DFT results

Au2Pd5Te in I4/mmm, tetragonal was studied in DFT (r2SCAN), where its D(E_F) with spin-orbit interaction equals 0.61 per eV per atom.
Within DFT (r2SCAN), U2Np3NbN6 in C2/m is found to have a D(E_F) with spin-orbit interaction of 0.76 per eV per atom.
IrRh2Zr3 in Cmmm, orthorhombic was studied in DFT (r2SCAN), where its D(E_F) with spin-orbit interaction equals 0.91 per eV per atom and its E_coh with spin-orbit coupling equals 6.43 eV per atom.
AuNiS2 in R-3m, rhombohedral was studied in DFT (r2SCAN), where its D(E_F) with spin-orbit interaction equals 0.40 per eV per atom.
Within r2SCAN+U+rVV10, Cl12Tl5V3 in P-62m, hexagonal is found to have a D(E_F) with spin-orbit interaction of 0.24 per eV per atom.
Within DFT (r2SCAN), In2LuSn in P4/mmm, tetragonal is found to have a D(E_F) with spin-orbit interaction of 0.44 per eV per atom.
Within DFT (r2SCAN), AuCa2Pd2 in C2/c, monoclinic is found to have a D(E_F) with spin-orbit interaction of 0.27 per eV per atom.
Within r2SCAN+rVV10, Bi2Sc3Te in Fddd, orthorhombic is found to have a D(E_F) with spin-orbit interaction of 0.41 per eV per atom.
Co5TeY12 in Immm, orthorhombic was studied in DFT (r2SCAN), where its D(E_F) with spin-orbit interaction equals 0.53 per eV per atom.
Bi2NTi6 in P-3m1, trigonal was studied in DFT (r2SCAN), where its D(E_F) with spin-orbit interaction equals 0.85 per eV per atom.
Au4CaMg2Sc in R-3m, rhombohedral was studied in DFT (r2SCAN), where its D(E_F) with spin-orbit interaction equals 0.46 per eV per atom.
FeHf10Sb4Sn in I422, tetragonal was studied in DFT (r2SCAN), where its D(E_F) with spin-orbit interaction equals 0.64 per eV per atom.
NiAu2Sn4 in C2/m was studied in DFT (r2SCAN), where its D(E_F) with spin-orbit interaction equals 0.37 per eV per atom.
AuIn2La in Cmcm, orthorhombic was studied in DFT (r2SCAN), where its D(E_F) with spin-orbit interaction equals 0.43 per eV per atom.
Within DFT (r2SCAN), FeMnPt3 in C2/c, monoclinic is found to have a D(E_F) with spin-orbit interaction of 0.54 per eV per atom and an E_coh with spin-orbit coupling of 5.08 eV per atom.
Within DFT (r2SCAN), AgGaSn2 in P4/mmm, tetragonal is found to have a D(E_F) with spin-orbit interaction of 0.36 per eV per atom.
Ni2Pt5Zn in Pbam, orthorhombic was studied in DFT (r2SCAN), where its D(E_F) with spin-orbit interaction equals 0.78 per eV per atom and its E_coh with spin-orbit coupling equals 4.75 eV per atom.
AlAu5Ba2 in I4mm, tetragonal was studied in DFT (r2SCAN), where its D(E_F) with spin-orbit interaction equals 0.39 per eV per atom.
Within DFT (r2SCAN), Fe3IrP8 in P2/m is found to have a D(E_F) with spin-orbit interaction of 0.14 per eV per atom and an E_coh with spin-orbit coupling of 4.42 eV per atom.
Within r2SCAN+rVV10, BiIn2 in P6_3/mmc, hexagonal is found to have a D(E_F) with spin-orbit interaction of 0.44 per eV per atom.
Within DFT (r2SCAN), AlGaIrRh in F-43m, cubic is found to have a D(E_F) with spin-orbit interaction of 0.35 per eV per atom.
Within DFT (r2SCAN), Bi2O8TaY in Cmmm, orthorhombic is found to have a D(E_F) with spin-orbit interaction of 0.23 per eV per atom.
Within DFT (r2SCAN), IrPt3 in P4/nmm is found to have a D(E_F) with spin-orbit interaction of 1.35 per eV per atom and an E_coh with spin-orbit coupling of 5.44 eV per atom.
Ba2GaNSn in P2_1/m, monoclinic was studied in r2SCAN+rVV10, where its D(E_F) with spin-orbit interaction equals 0.07 per eV per atom.